crystal, case, theory, remark, result
"substrate-free Hf0.5Zr0.5O2 film with a thickness of 3 cation layers, cut parallel to the (001) plane of the polar Pca21 crystal", "polar axis c, Hf and Zr in alternate planes, bare", r2SCAN+rVV10, not checked against measurements; it may have no barrier to the lower form; only metastable, "vertical distance from cation layer 1 to cation layer 2, counted from the surface with positive bound charge 2.450 Å; vertical distance from cation layer 2 to cation layer 3, counted from the surface with positive bound charge 2.517 Å"
T-phase (P42/nmc) HfO2 (001) film with 8 layers of metal ions and vacuum on both sides, "indexed on a 3.6 × 3.6 × 5.2 Å cell, bare", r2SCAN+rVV10, not checked against measurements, "cation sublattice layer spacing L1–L2 (L1 at the surface, both faces averaged) 2.631 Å; cation sublattice layer spacing L2–L3 (L1 at the surface, both faces averaged) 2.600 Å; cation sublattice layer spacing L3–L4 (L1 at the surface, both faces averaged) 2.590 Å; cation sublattice layer spacing L4–L5 (L1 at the surface, both faces averaged) 2.587 Å"